Computed values

| Formula | System | Theory | Remark | Result |
|---|---|---|---|---|
| amorphous InGaZnO4 of low density (5.24 g/cm³) | O atom (bonded to 1 In, 1 Ga and 1 Zn; 3.20 Å from the defect) at an O vacancy (charge +2; the missing O was bonded to 1 In, 1 Ga and 1 Zn; nearest metals In at 2.5 Å, Zn at 2.7 Å, Ga at 2.8 Å, Zn at 3.0 Å and In at 3.1 Å) | HSE06 on r2SCAN geometries | such values missed their lab check; a learned potential made the glass | quadrupole coupling C_Q of ¹⁷O 5.58 MHz |
| amorphous In-Ga-Zn oxide (In:Ga:Zn = 4:2:3) | O atom (of a hydroxyl; neighbours In at 2.30 Å (which has 6 O), In at 2.33 Å (5 O), In at 2.33 Å (5 O); H at 0.971 Å; 0.97 Å from the defect) at interstitial H (charge -1; as a hydroxyl; nearest metals Zn at 2.5 Å, In at 2.7 Å, In at 2.7 Å, In at 2.9 Å and Ga at 3.1 Å) | LAK on r2SCAN geometries | such values missed their lab check; a learned potential made the glass; it may ionize in a larger cell; metals trap two of the electrons, and in HSE06 such forms are almost never as stable as charge +1 | quadrupole coupling C_Q of ¹⁷O -6.89 MHz; field-gradient asymmetry η 0.41 |
| amorphous mixed oxide of indium, gallium and zinc in the atomic proportions 2:1:2 | O atom (bonded to 3 Zn; 3.18 Å from the defect) at interstitial H (charge -1; as H on metal; nearest metals In at 1.9 Å, In at 2.0 Å, Zn at 3.1 Å, Zn at 3.2 Å and In at 3.3 Å) | r2SCAN | such values missed their lab check; a learned potential made the glass; the structure isn't a minimum in HSE06; usually not the lowest form at this charge | quadrupole coupling C_Q of ¹⁷O 2.95 MHz; field-gradient asymmetry η 0.28 |
| amorphous mixed oxide of indium, gallium and zinc in the atomic proportions 2:1:1 | O atom (neighbours Ga at 1.85 Å (which has 4 O), Zn at 1.90 Å (4 O), In at 2.22 Å (4 O), In at 2.32 Å (6 O); 3.49 Å from the defect) at an O vacancy holding one H (charge +1; as H on metal; the missing O was bonded to 1 In and 2 Ga; nearest metals In at 1.9 Å, Ga at 2.4 Å, Ga at 2.7 Å, Zn at 3.2 Å and Zn at 3.3 Å) | LAK on r2SCAN geometries | such values missed their lab check; a learned potential made the glass; the sign means little, as η is near 1 | quadrupole coupling C_Q of ¹⁷O 0.56 MHz; field-gradient asymmetry η 0.93 |
| amorphous mixed oxide of indium, gallium and zinc in the atomic proportions 1:1:4 | O atom (bonded to 1 In, 1 Ga and 1 Zn at 1.86 to 2.09 Å), pristine, quenched model 2 | LAK on r2SCAN geometries | such values missed their lab check; a learned potential made the glass | quadrupole coupling C_Q of ¹⁷O -3.66 MHz |
| amorphous mixed oxide of indium, gallium and zinc in the atomic proportions 1:2:1 | O atom (bonded to 2 In, 1 Ga and 1 Zn at 1.91 to 2.29 Å), pristine, quenched model 3 | LAK on r2SCAN geometries | such values missed their lab check; a learned potential made the glass | quadrupole coupling C_Q of ¹⁷O -3.89 MHz |
| amorphous mixed oxide of indium, gallium and zinc in the atomic proportions 2:2:1 | O atom (bonded to 1 In, 1 Ga and 1 Zn at 1.83 to 2.09 Å), pristine, quenched model 3 | HSE06 on r2SCAN geometries | such values missed their lab check; a learned potential made the glass | quadrupole coupling C_Q of ¹⁷O 5.96 MHz |
| amorphous In2O3 | O atom (bonded to 4 In; 2.45 Å from the defect) at interstitial H (charge -1; as H on metal; nearest metals In at 1.9 Å, In at 2.0 Å, In at 2.8 Å, In at 2.8 Å and In at 3.3 Å) | LAK on r2SCAN geometries | such values missed their lab check; a learned potential made the glass; usually not the lowest form at this charge | quadrupole coupling C_Q of ¹⁷O -2.72 MHz |
| amorphous mixed oxide of indium, gallium and zinc in the atomic proportions 10:1:1 | O atom (neighbours Ga at 1.93 Å (which has 5 O), In at 2.16 Å (4 O), In at 2.17 Å (3 O), In at 2.36 Å (6 O); 2.34 Å from the defect) at an O vacancy holding one H (charge -1; as H on metal; the missing O was bonded to 3 In; nearest metals In at 2.1 Å, In at 2.2 Å, In at 2.3 Å, In at 2.6 Å and In at 3.6 Å) | LAK on r2SCAN geometries | such values missed their lab check; a learned potential made the glass; it may ionize in a larger cell; metals trap two of the electrons, and in HSE06 such forms are almost never as stable as charge +1 | quadrupole coupling C_Q of ¹⁷O -0.58 MHz; field-gradient asymmetry η 0.77 |
| indium gallium oxide (amorphous, 3 In per 1 Ga) | O atom (bonded to 3 In at 2.07 to 2.15 Å), pristine, quenched model 4 | r2SCAN with semicore states | such values missed their lab check; a learned potential made the glass | quadrupole coupling C_Q of ¹⁷O 4.98 MHz |
| amorphous mixed oxide of indium, gallium and zinc in the atomic proportions 3:1:2 | O atom (bonded to 1 In, 1 Ga and 1 Zn; 3.87 Å from the defect) at an O vacancy holding one H (charge +1; as H on metal; the missing O was bonded to 3 In and 1 Zn; nearest metals Zn at 1.7 Å, In at 2.2 Å, In at 2.5 Å, In at 2.6 Å and In at 3.4 Å) | LAK on r2SCAN geometries | such values missed their lab check; a learned potential made the glass; includes a lasting rearrangement of the glass | quadrupole coupling C_Q of ¹⁷O -4.54 MHz |
| amorphous In-Zn oxide (In:Zn = 1:1) | O atom (bonded to 3 In and 1 Zn; 3.80 Å from the defect) at interstitial H (charge +1; as a hydroxyl; nearest metals Zn at 2.4 Å, Zn at 2.6 Å, In at 2.6 Å, In at 2.8 Å and In at 3.0 Å) | LAK on r2SCAN geometries | such values missed their lab check; a learned potential made the glass | quadrupole coupling C_Q of ¹⁷O -1.40 MHz |
| amorphous mixed oxide of indium, gallium and zinc in the atomic proportions 3:2:1 | O atom (bonded to 2 In, 1 Ga and 1 Zn; to 2 In and 1 Ga without the defect; 3.04 Å from the defect) at an O vacancy holding two H (charge 0; as two H on metals; the missing O was bonded to 2 In, 1 Ga and 1 Zn; nearest metals Zn at 1.9 Å, Ga at 2.1 Å, In at 2.5 Å, In at 3.1 Å and In at 3.6 Å) | r2SCAN | such values missed their lab check; a learned potential made the glass | quadrupole coupling C_Q of ¹⁷O 3.66 MHz; field-gradient asymmetry η 0.27 |
| gallium zinc oxide (amorphous, 2 Ga per 1 Zn) | O atom (bonded to 2 Ga and 1 Zn; 3.20 Å from the defect) at an O vacancy holding two H (charge +2; as one H on metal and a hydroxyl; the missing O was bonded to 3 Ga; nearest metals Ga at 1.6 Å, Ga at 2.0 Å, Ga at 2.7 Å, Ga at 3.4 Å and Ga at 3.4 Å) | LAK on r2SCAN geometries | such values missed their lab check; a learned potential made the glass; includes a lasting rearrangement of the glass | quadrupole coupling C_Q of ¹⁷O 5.21 MHz |
| amorphous In-Ga-Zn oxide (In:Ga:Zn = 1:4:1) | O atom (bonded to 2 In and 1 Ga; 3.24 Å from the defect) at an O vacancy holding one H (charge -1; as H on metal; the missing O was bonded to 1 In and 2 Ga; nearest metals Ga at 1.5 Å, In at 1.6 Å, Ga at 2.3 Å, Ga at 3.3 Å and Zn at 3.6 Å) | r2SCAN | such values missed their lab check; a learned potential made the glass; metals trap two of the electrons, and in HSE06 such forms are almost never as stable as charge +1 | quadrupole coupling C_Q of ¹⁷O 5.55 MHz; field-gradient asymmetry η 0.27 |
| amorphous mixed oxide of indium, gallium and zinc in the atomic proportions 5:1:6 | O atom (neighbours Zn at 1.93 Å (which has 3 O), Zn at 2.03 Å (4 O), In at 2.06 Å (4 O), Zn at 2.15 Å (4 O); 2.59 Å from the defect) at interstitial H (charge -1; as H on metal; nearest metals Zn at 1.7 Å, Zn at 1.7 Å, Zn at 1.8 Å, In at 2.9 Å and Zn at 3.3 Å) | r2SCAN | such values missed their lab check; a learned potential made the glass; usually not the lowest form at this charge; includes a lasting rearrangement of the glass | quadrupole coupling C_Q of ¹⁷O -2.24 MHz; field-gradient asymmetry η 0.68 |
| amorphous In-Zn oxide (In:Zn = 2:1) | O atom (bonded to 1 In and 3 Zn; 3.28 Å from the defect) at an O vacancy (charge 0; the missing O was bonded to 2 In and 2 Zn; nearest metals In at 1.7 Å, Zn at 2.2 Å, In at 2.4 Å, Zn at 2.6 Å and Zn at 3.3 Å) | r2SCAN | such values missed their lab check; a learned potential made the glass | quadrupole coupling C_Q of ¹⁷O -2.60 MHz; field-gradient asymmetry η 0.55 |
| indium gallium oxide (amorphous, 1 In per 1 Ga) | O atom (bonded to 1 In and 2 Ga; 3.40 Å from the defect) at an O vacancy holding two H (charge 0; as two H on metals; the missing O was bonded to 2 In and 1 Ga; nearest metals Ga at 1.9 Å, In at 2.1 Å, In at 2.2 Å, Ga at 3.6 Å and In at 3.7 Å) | r2SCAN | such values missed their lab check; a learned potential made the glass | quadrupole coupling C_Q of ¹⁷O 5.46 MHz; field-gradient asymmetry η 0.34 |
| amorphous mixed oxide of indium, gallium and zinc in the atomic proportions 4:1:1 | O atom (bonded to 2 In and 1 Zn; 3.77 Å from the defect) at interstitial H (charge -1; as a hydroxyl; nearest metals In at 2.4 Å, In at 2.4 Å, In at 2.5 Å, In at 2.9 Å and Ga at 3.0 Å) | LAK on r2SCAN geometries | such values missed their lab check; a learned potential made the glass; metals trap two of the electrons, and in HSE06 such forms are almost never as stable as charge +1; includes a lasting rearrangement of the glass | quadrupole coupling C_Q of ¹⁷O 4.52 MHz |
| amorphous In-Ga-Zn oxide (In:Ga:Zn = 1:3:6) | O atom (bonded to 1 Ga and 3 Zn at 1.84 to 2.20 Å), defect-free, quenched sample 2 | HSE06 on r2SCAN geometries | such values missed their lab check; a learned potential made the glass | quadrupole coupling C_Q of ¹⁷O 3.47 MHz |
| indium zinc oxide (amorphous, 1 In per 3 Zn) | O atom (bonded to 1 In and 3 Zn at 1.95 to 2.28 Å), pristine, quenched model 4 | r2SCAN with semicore states | such values missed their lab check; a learned potential made the glass | quadrupole coupling C_Q of ¹⁷O 3.25 MHz |